Computed values

cubic Rh3H8 (Pm-3m, No. 221) by r2SCAN => net magnetic moment μ 0.00 μB per atom
rhombohedral IrTe6Br3 (R-3c, No. 167) by r2SCAN+rVV10 => net magnetic moment μ 0.00 μB per atom
monoclinic CrBrCl (Cm, No. 8) by r2SCAN+rVV10 => net magnetic moment μ 0.00 μB per atom
Li6IrPt2 (R-3m) by r2SCAN => net magnetic moment μ 0.00 μB per atom
CeRuCuP2 (P4/nmm) by r2SCAN => net magnetic moment μ 0.19 μB per atom
tetragonal Y2Au2In (P4/mbm, No. 127) by PBE => net magnetic moment μ 0.00 μB per atom
Zr6FeIn2 (P-62m) by PBEsol => net magnetic moment μ 0.00 μB per atom
Li2FePdO4 (P-1) by r2SCAN => net magnetic moment μ 0.00 μB per atom
RbScSiO4 (R-3) by r2SCAN => net magnetic moment μ 0.00 μB per atom
1T-zirconium disulphide (P-3m1, No. 164) by optB86b-vdW => net magnetic moment μ 0.00 μB per atom
tetragonal PaGe2Si (P4/mmm, No. 123) by r2SCAN => net magnetic moment μ 0.00 μB per atom
B32 LiCd by r2SCAN => net magnetic moment μ 0.00 μB per atom
Sc3TiVSi3 (P-31m) by PBE => net magnetic moment μ 0.00 μB per atom
hexagonal HfPt3B2 (P6/mmm, No. 191) by r2SCAN => net magnetic moment μ 0.00 μB per atom
monoclinic NaCuF5 (P21, No. 4) by r2SCAN => net magnetic moment μ 0.00 μB per atom
rhombohedral ThUN2 (R-3m, No. 166) by PBE => net magnetic moment μ 0.00 μB per atom